First-principles data

Calculations on TaPt2 [#71] ([100], [010] shear strain component = +1.2%) with r2SCAN meta-GGA yield a mean distance to the nearest neighbour of 2.779 Å, a shortest distance from Pt to its first shell of neighbours of 2.779 Å and a longest distance from Pt to its first shell of neighbours of 2.873 Å.